According to PBEsol+D3(BJ), SrCaO2 (P4/nmm) (2:2 superlattice) (remark: doubtful: it includes the strain energy of another functional's geometry) has a formation energy from the elements of -3.00 eV atom⁻¹.
According to MACE-MPA-0 (machine-learned potential), Sc4PdAg3 (P4/mmm) has a formation energy from the elements of -0.44 eV atom⁻¹.
At the rVV10 level, Hf2Sn3S10 (P-3m1) shows a formation energy from the elements of -0.97 eV atom⁻¹.
According to MACE-MPA-0 (machine-learned potential), AuMg2GaO4 (I-42m) has a formation energy from the elements of -1.88 eV atom⁻¹.
At the MS0 level, TiSnS2Se2 (Imm2) (remark: doubtful: it includes the strain energy of another functional's geometry) shows a formation energy from the elements of -0.79 eV atom⁻¹.
At the r²SCAN+SOC level, SrAu2CuGe (Imm2) shows a formation energy from the elements of -0.44 eV atom⁻¹.
According to rSCAN, La2Al2Se (R-3m) has a formation energy from the elements of -1.26 eV atom⁻¹.
According to HSE06, MgCdZnO3 (P-3m1) has a formation energy from the elements of -1.71 eV atom⁻¹.